Relaxed structures from a DFT study of Fe on Si's site at the 90° Shockley partial in Si (Fd-3m)

They can include metastable forms and reference structures, such as a clean host or a free molecule. Learned potentials proposed many of the starting structures, and made any amorphous part.

The defect in the dipole's cell (FeSi575, net moment 4 μB), relaxed in r2SCAN:
576
Lattice="18.8433 -18.9121 -0.0004 21.0148 18.9121 -0.0003 0 0 15.3992" pbc="T T T"
Si 23.084 -12.99 0.046
Si 18.674 -12.199 0.043
Si 25.256 -12.157 0.036
Si 11.941 -9.831 0.032
Si 14.177 -9.035 0
Si 9.705 -5.785 0.047
Si 30.735 5.813 0.002
Si 28.492 9.865 0.03
Si 15.17 12.168 0.038
Si 21.754 12.211 0.042
Si 17.344 12.997 0.045
Si 21.011 -16.151 0.108
Si 16.575 -15.346 0.101
Si 16.46 -12.986 0.052
Si 7.473 -6.65 0.052
Si 9.695 -3.369 0.069
Si 31.775 -2.887 0.135
Si 5.067 -2.747 0.112
Si 35.387 2.756 0.125
Si 8.647 2.898 0.129
Fe 30.669 3.384 0.129
Si 4.343 3.569 0.105
Si 32.951 6.688 0.051
Si 23.969 12.999 0.05
Si 17.248 15.348 0.105
Si 23.871 15.359 0.097
Si 19.423 16.159 0.108
Si 37.954 -0.396 0.202
Si 2.482 0.404 0.2
Si 4.739 -0.391 0.265
Si 35.701 0.398 0.272
Si 9.089 0.62 0.534
Si 31.334 -0.61 0.553
Si 29.055 -0.61 1.414
Si 11.359 0.629 1.422
Si 15.743 -0.394 1.687
Si 22.41 -0.386 1.749
Si 18.005 0.396 1.748
Si 24.671 0.404 1.684
Si 26.369 -5.923 1.84
Si 26.43 -3.585 1.798
Si 13.148 -3.471 1.822
Si 19.898 -3.54 1.823
Si 28.644 -2.894 1.781
Si 15.448 -2.739 1.815
Si 22.133 -2.735 1.811
Si 18.283 2.746 1.811
Si 24.961 2.751 1.813
Si 11.775 2.911 1.782
Si 27.262 3.477 1.796
Si 13.989 3.597 1.799
Si 20.518 3.551 1.822
Si 14.053 5.935 1.839
Si 15.296 -9.835 1.929
Si 21.947 -9.842 1.917
Si 28.52 -9.797 1.862
Si 17.527 -9.052 1.917
Si 24.143 -9.036 1.905
Si 30.738 -6.788 1.858
Si 17.559 -6.689 1.874
Si 24.164 -6.693 1.862
Si 13.085 -5.851 1.878
Si 19.792 -5.899 1.864
Si 20.63 5.91 1.863
Si 27.343 5.857 1.863
Si 29.602 6.627 1.932
Si 16.259 6.704 1.862
Si 22.863 6.701 1.871
Si 9.686 6.799 1.858
Si 16.281 9.047 1.906
Si 22.898 9.064 1.916
Si 11.904 9.808 1.863
Si 25.129 9.848 1.927
Si 18.478 9.853 1.916
Si 17.706 -16.142 2.036
Si 19.9 -15.347 2.026
Si 13.093 -13.015 1.977
Si 19.788 -12.991 1.974
Si 15.319 -12.207 1.969
Si 21.985 -12.196 1.964
Si 10.814 -9.022 1.957
Si 10.827 -6.617 1.96
Si 32.917 -5.984 1.969
Si 6.317 -5.884 1.983
Si 32.86 -3.653 2.045
Si 6.244 -3.512 2.024
Si 34.996 -2.775 2.043
Si 8.465 -2.647 2.031
Si 32.044 2.599 1.998
Si 5.439 2.769 2.041
Si 34.218 3.524 2.04
Si 7.567 3.662 2.041
Si 7.507 5.993 1.967
Si 29.609 9.036 1.952
Si 18.442 12.207 1.965
Si 25.106 12.219 1.969
Si 20.64 13.002 1.974
Si 20.536 15.357 2.025
Si 22.732 16.152 2.031
Si 1.413 -0.4 2.12
Si 39.021 0.41 2.121
Si 34.643 -0.433 2.219
Si 5.805 0.422 2.214
Si 8.085 -0.31 2.394
Si 32.376 0.293 2.417
Si 12.373 -0.303 3.417
Si 28.049 0.317 3.409
Si 25.754 -0.394 3.583
Si 14.667 0.407 3.587
Si 29.647 -3.748 3.731
Si 16.55 -3.538 3.747
Si 23.202 -3.528 3.739
Si 18.811 -2.75 3.744
Si 25.424 -2.738 3.714
Si 12.024 -2.645 3.739
Si 19.08 -0.399 3.68
Si 21.335 0.409 3.679
Si 28.399 2.66 3.713
Si 14.996 2.75 3.716
Si 21.603 2.76 3.744
Si 17.218 3.54 3.74
Si 23.864 3.548 3.745
Si 10.772 3.758 3.733
Si 18.64 -9.839 3.848
Si 25.226 -9.824 3.835
Si 14.169 -9.047 3.849
Si 20.854 -9.046 3.836
Si 27.422 -9.049 3.789
Si 14.197 -6.666 3.807
Si 20.885 -6.688 3.793
Si 27.424 -6.729 3.769
Si 29.643 -6.053 3.771
Si 16.452 -5.9 3.793
Si 23.099 -5.884 3.782
Si 17.323 5.897 3.782
Si 23.973 5.91 3.788
Si 10.779 6.063 3.771
Si 12.998 6.74 3.769
Si 19.538 6.7 3.792
Si 26.231 6.673 3.796
Si 13.001 9.06 3.79
Si 19.571 9.058 3.836
Si 26.257 9.055 3.846
Si 15.198 9.834 3.836
Si 21.786 9.851 3.846
Si 16.459 -12.985 3.901
Si 23.083 -12.99 3.896
Si 18.674 -12.198 3.892
Si 25.256 -12.157 3.886
Si 11.93 -9.849 3.88
Si 7.475 -6.654 3.902
Si 9.705 -5.786 3.897
Si 9.694 -3.37 3.919
Si 30.735 3.376 3.863
Si 30.723 5.792 3.87
Si 32.952 6.664 3.896
Si 28.495 9.858 3.879
Si 15.169 12.168 3.889
Si 21.754 12.211 3.892
Si 17.344 12.997 3.899
Si 23.969 12.998 3.9
Si 23.87 15.358 3.948
Si 21.01 -16.151 3.96
Si 16.575 -15.344 3.956
Si 31.776 -2.897 3.984
Si 5.066 -2.747 3.962
Si 35.386 2.757 3.976
Si 8.646 2.898 3.979
Si 4.342 3.569 3.956
Si 17.247 15.347 3.961
Si 19.421 16.16 3.959
Si 4.739 -0.391 4.116
Si 37.953 -0.395 4.053
Si 2.482 0.404 4.052
Si 35.698 0.4 4.121
Si 31.336 -0.622 4.395
Si 9.089 0.62 4.384
Si 29.061 -0.616 5.268
Si 11.358 0.629 5.272
Si 15.742 -0.395 5.536
Si 24.679 0.406 5.533
Si 26.431 -3.584 5.648
Si 28.646 -2.898 5.631
Si 22.415 -0.384 5.596
Si 18.004 0.396 5.598
Si 11.774 2.911 5.632
Si 13.988 3.597 5.648
Si 28.52 -9.797 5.712
Si 30.737 -6.786 5.708
Si 17.559 -6.69 5.723
Si 24.165 -6.692 5.712
Si 13.084 -5.853 5.728
Si 19.792 -5.898 5.713
Si 26.37 -5.923 5.689
Si 13.147 -3.473 5.672
Si 19.9 -3.539 5.672
Si 15.447 -2.74 5.665
Si 22.136 -2.733 5.66
Si 18.283 2.745 5.661
Si 24.977 2.751 5.659
Si 27.282 3.482 5.658
Si 20.518 3.551 5.672
Si 14.052 5.935 5.689
Si 20.631 5.91 5.712
Si 27.341 5.862 5.719
Si 16.258 6.704 5.712
Si 22.866 6.7 5.719
Si 9.686 6.799 5.708
Si 11.904 9.81 5.713
Si 13.091 -13.015 5.831
Si 19.787 -12.991 5.824
Si 15.318 -12.208 5.819
Si 21.985 -12.196 5.814
Si 15.294 -9.837 5.779
Si 21.948 -9.842 5.766
Si 17.526 -9.053 5.767
Si 10.815 -9.026 5.807
Si 24.143 -9.036 5.755
Si 10.826 -6.62 5.809
Si 32.917 -5.983 5.82
Si 6.318 -5.886 5.832
Si 7.508 5.993 5.817
Si 29.601 6.621 5.794
Si 16.28 9.048 5.756
Si 29.611 9.03 5.802
Si 22.899 9.063 5.765
Si 25.131 9.846 5.776
Si 18.477 9.853 5.767
Si 18.442 12.206 5.817
Si 25.107 12.218 5.818
Si 20.639 13.003 5.824
Si 17.703 -16.141 5.889
Si 19.898 -15.346 5.878
Si 32.857 -3.652 5.899
Si 6.244 -3.513 5.873
Si 34.987 -2.76 5.892
Si 8.465 -2.647 5.88
Si 31.963 2.657 5.871
Si 5.439 2.77 5.891
Si 34.183 3.524 5.873
Si 7.567 3.662 5.891
Si 20.534 15.359 5.876
Si 22.731 16.152 5.881
Si 1.412 -0.4 5.971
Si 39.019 0.41 5.973
Si 34.622 -0.413 6.066
Si 5.805 0.423 6.064
Si 8.085 -0.31 6.244
Si 32.342 0.324 6.248
Si 12.372 -0.304 7.266
Si 28.05 0.315 7.265
Si 25.754 -0.394 7.435
Si 14.665 0.406 7.436
Si 19.082 -0.398 7.528
Si 21.338 0.409 7.527
Si 27.423 -9.047 7.639
Si 20.885 -6.688 7.643
Si 27.426 -6.727 7.619
Si 29.645 -6.049 7.621
Si 16.452 -5.9 7.643
Si 23.099 -5.884 7.632
Si 29.65 -3.743 7.583
Si 16.551 -3.537 7.596
Si 23.203 -3.528 7.589
Si 18.812 -2.749 7.592
Si 25.425 -2.738 7.565
Si 12.023 -2.645 7.588
Si 14.994 2.75 7.564
Si 28.397 2.658 7.585
Si 21.609 2.761 7.59
Si 17.215 3.54 7.587
Si 23.873 3.548 7.591
Si 10.773 3.759 7.583
Si 17.323 5.897 7.631
Si 23.973 5.911 7.639
Si 10.779 6.064 7.621
Si 12.998 6.741 7.619
Si 19.538 6.7 7.641
Si 13.001 9.061 7.64
Si 23.084 -12.99 7.745
Si 18.671 -12.2 7.742
Si 25.256 -12.156 7.736
Si 11.929 -9.848 7.732
Si 18.638 -9.84 7.697
Si 25.227 -9.822 7.684
Si 14.169 -9.047 7.7
Si 20.853 -9.047 7.686
Si 14.197 -6.666 7.657
Si 9.705 -5.787 7.746
Si 30.718 5.798 7.741
Si 26.228 6.675 7.651
Si 19.571 9.058 7.686
Si 26.256 9.056 7.696
Si 15.198 9.836 7.686
Si 21.786 9.851 7.695
Si 28.496 9.856 7.727
Si 15.168 12.17 7.74
Si 21.754 12.212 7.741
Si 17.341 13.002 7.747
Si 23.969 12.999 7.749
Si 21.01 -16.15 7.81
Si 16.552 -15.347 7.801
Si 16.455 -12.987 7.751
Si 7.475 -6.656 7.75
Si 9.694 -3.371 7.768
Si 31.776 -2.882 7.834
Si 5.066 -2.746 7.811
Si 35.353 2.758 7.819
Si 8.647 2.898 7.828
Si 30.725 3.384 7.775
Si 4.343 3.57 7.806
Si 32.95 6.665 7.751
Si 17.241 15.355 7.808
Si 23.87 15.359 7.797
Si 19.417 16.162 7.808
Si 37.943 -0.392 7.902
Si 2.481 0.404 7.901
Si 4.738 -0.39 7.965
Si 35.684 0.402 7.971
Si 31.334 -0.602 8.242
Si 9.089 0.62 8.234
Si 29.061 -0.614 9.125
Si 11.359 0.629 9.122
Si 15.742 -0.395 9.385
Si 22.414 -0.385 9.446
Si 18.003 0.396 9.445
Si 24.677 0.406 9.385
Si 26.371 -5.922 9.539
Si 26.432 -3.584 9.499
Si 13.147 -3.472 9.521
Si 19.9 -3.539 9.521
Si 28.647 -2.897 9.483
Si 15.447 -2.74 9.514
Si 22.136 -2.734 9.51
Si 18.28 2.745 9.507
Si 24.971 2.752 9.513
Si 11.775 2.911 9.482
Si 27.275 3.484 9.521
Si 13.989 3.597 9.498
Si 20.514 3.551 9.515
Si 14.053 5.935 9.539
Si 15.294 -9.836 9.63
Si 21.948 -9.842 9.616
Si 28.521 -9.796 9.562
Si 17.526 -9.052 9.617
Si 24.144 -9.035 9.604
Si 30.738 -6.785 9.558
Si 17.559 -6.689 9.573
Si 24.165 -6.691 9.562
Si 13.084 -5.852 9.577
Si 19.792 -5.898 9.563
Si 20.63 5.91 9.56
Si 27.338 5.864 9.576
Si 16.258 6.704 9.561
Si 22.863 6.702 9.568
Si 9.686 6.8 9.557
Si 16.281 9.048 9.605
Si 22.898 9.065 9.613
Si 11.904 9.811 9.562
Si 25.129 9.848 9.625
Si 18.477 9.854 9.616
Si 17.695 -16.141 9.732
Si 19.893 -15.347 9.725
Si 13.09 -13.012 9.686
Si 19.788 -12.991 9.673
Si 15.319 -12.207 9.671
Si 21.985 -12.196 9.663
Si 10.814 -9.024 9.658
Si 10.827 -6.619 9.659
Si 32.916 -5.977 9.67
Si 6.316 -5.881 9.678
Si 32.854 -3.644 9.75
Si 6.244 -3.51 9.72
Si 34.985 -2.757 9.744
Si 8.465 -2.647 9.729
Si 5.441 2.77 9.74
Si 34.177 3.528 9.737
Si 7.568 3.662 9.741
Si 7.508 5.994 9.667
Si 29.596 6.631 9.655
Si 29.609 9.037 9.656
Si 18.441 12.209 9.665
Si 25.106 12.219 9.667
Si 20.638 13.004 9.673
Si 20.533 15.359 9.724
Si 22.73 16.153 9.73
Si 1.409 -0.399 9.819
Si 39.015 0.411 9.82
Si 31.957 2.663 9.769
Si 34.617 -0.409 9.921
Si 5.806 0.423 9.913
Si 8.086 -0.31 10.093
Si 32.335 0.324 10.11
Si 12.373 -0.303 11.116
Si 28.046 0.316 11.12
Si 25.75 -0.395 11.287
Si 14.667 0.407 11.286
Si 29.652 -3.742 11.435
Si 16.55 -3.537 11.445
Si 23.201 -3.528 11.439
Si 18.811 -2.75 11.441
Si 25.424 -2.738 11.415
Si 12.024 -2.644 11.438
Si 19.079 -0.399 11.376
Si 21.333 0.409 11.375
Si 14.996 2.75 11.414
Si 21.595 2.761 11.435
Si 17.218 3.54 11.437
Si 23.851 3.55 11.433
Si 10.773 3.759 11.433
Si 18.64 -9.839 11.547
Si 25.227 -9.822 11.534
Si 20.854 -9.046 11.535
Si 27.424 -9.047 11.488
Si 14.198 -6.664 11.507
Si 20.885 -6.688 11.492
Si 27.427 -6.726 11.468
Si 29.647 -6.048 11.472
Si 16.452 -5.9 11.492
Si 23.099 -5.885 11.481
Si 28.383 2.659 11.452
Si 17.324 5.896 11.481
Si 23.968 5.913 11.488
Si 10.78 6.064 11.47
Si 12.998 6.741 11.469
Si 19.538 6.699 11.49
Si 26.224 6.678 11.505
Si 13.002 9.061 11.489
Si 19.571 9.058 11.534
Si 26.254 9.06 11.546
Si 15.198 9.836 11.535
Si 21.786 9.851 11.545
Si 16.459 -12.984 11.601
Si 23.084 -12.99 11.595
Si 18.674 -12.199 11.591
Si 25.256 -12.156 11.585
Si 11.93 -9.844 11.584
Si 14.169 -9.045 11.55
Si 7.472 -6.645 11.597
Si 9.705 -5.784 11.596
Si 9.695 -3.368 11.617
Si 30.713 5.814 11.604
Si 32.95 6.668 11.606
Si 28.489 9.872 11.573
Si 15.169 12.17 11.587
Si 21.754 12.211 11.59
Si 17.341 13.002 11.597
Si 23.969 12.999 11.598
Si 23.87 15.359 11.646
Si 21.01 -16.151 11.656
Si 16.562 -15.344 11.653
Si 31.776 -2.876 11.69
Si 5.066 -2.747 11.66
Si 2.482 0.404 11.749
Si 35.367 2.758 11.667
Si 8.648 2.898 11.678
Si 30.706 3.402 11.676
Si 4.342 3.57 11.653
Si 17.241 15.355 11.658
Si 19.418 16.162 11.659
Si 4.739 -0.391 11.814
Si 37.946 -0.393 11.752
Si 35.688 0.403 11.822
Si 31.327 -0.594 12.106
Si 9.089 0.62 12.083
Si 29.048 -0.616 12.983
Si 11.36 0.629 12.971
Si 15.743 -0.394 13.235
Si 24.667 0.404 13.234
Si 26.428 -3.587 13.349
Si 28.643 -2.9 13.333
Si 22.407 -0.386 13.294
Si 18.005 0.396 13.296
Si 24.942 2.753 13.35
Si 11.775 2.911 13.332
Si 13.99 3.597 13.348
Si 28.52 -9.797 13.411
Si 30.738 -6.787 13.408
Si 17.56 -6.688 13.422
Si 24.163 -6.693 13.411
Si 19.792 -5.898 13.412
Si 26.369 -5.925 13.388
Si 13.085 -5.85 13.427
Si 13.148 -3.47 13.371
Si 19.898 -3.54 13.371
Si 15.449 -2.739 13.364
Si 22.132 -2.735 13.359
Si 18.283 2.745 13.359
Si 27.229 3.48 13.369
Si 20.518 3.551 13.369
Si 14.053 5.935 13.389
Si 20.629 5.91 13.411
Si 27.336 5.863 13.424
Si 16.259 6.704 13.411
Si 22.862 6.701 13.42
Si 9.686 6.799 13.407
Si 11.904 9.809 13.412
Si 13.097 -13.002 13.539
Si 19.788 -12.991 13.523
Si 15.325 -12.203 13.52
Si 21.985 -12.196 13.513
Si 15.297 -9.832 13.48
Si 21.947 -9.843 13.466
Si 17.529 -9.051 13.466
Si 10.813 -9.019 13.508
Si 24.143 -9.036 13.454
Si 10.827 -6.615 13.509
Si 32.917 -5.982 13.518
Si 6.317 -5.883 13.531
Si 7.508 5.993 13.516
Si 29.586 6.662 13.505
Si 16.281 9.048 13.454
Si 22.898 9.064 13.464
Si 29.601 9.057 13.497
Si 25.129 9.849 13.476
Si 18.478 9.852 13.465
Si 18.442 12.206 13.513
Si 25.106 12.22 13.517
Si 20.64 13.002 13.522
Si 17.705 -16.142 13.581
Si 19.899 -15.347 13.573
Si 32.857 -3.65 13.598
Si 6.244 -3.512 13.572
Si 34.987 -2.761 13.596
Si 8.465 -2.647 13.579
Si 32.003 2.666 13.637
Si 5.439 2.77 13.589
Si 34.206 3.537 13.594
Si 7.567 3.662 13.59
Si 20.536 15.358 13.573
Si 22.732 16.152 13.579
Si 1.413 -0.4 13.668
Si 39.021 0.41 13.669
Si 34.625 -0.412 13.774
Si 5.805 0.423 13.763
Si 8.085 -0.31 13.943
Si 32.346 0.322 13.974
Si 12.373 -0.303 14.966
Si 28.004 0.304 14.966
Si 25.73 -0.417 15.134
Si 14.667 0.407 15.136
Si 19.081 -0.397 15.228
Si 21.336 0.41 15.228
Si 28.359 2.631 15.25
Si 27.422 -9.048 15.339
Si 20.881 -6.692 15.343
Si 27.424 -6.729 15.319
Si 29.643 -6.052 15.321
Si 16.456 -5.895 15.343
Si 23.094 -5.891 15.331
Si 29.649 -3.747 15.284
Si 16.553 -3.534 15.296
Si 23.191 -3.538 15.289
Si 25.409 -2.753 15.265
Si 18.813 -2.748 15.292
Si 12.024 -2.644 15.289
Si 14.996 2.75 15.265
Si 21.602 2.761 15.292
Si 17.218 3.54 15.288
Si 23.861 3.549 15.293
Si 10.773 3.758 15.282
Si 17.324 5.897 15.331
Si 23.969 5.912 15.339
Si 10.779 6.063 15.32
Si 12.998 6.74 15.318
Si 19.538 6.699 15.341
Si 13.002 9.06 15.339
Si 18.639 -9.84 15.397
Si 25.226 -9.823 15.384
Si 20.853 -9.049 15.386
Si 14.202 -6.657 15.357
Si 26.223 6.679 15.351
Si 19.571 9.058 15.385
Si 26.254 9.059 15.396
Si 15.199 9.834 15.385
Si 21.786 9.851 15.395
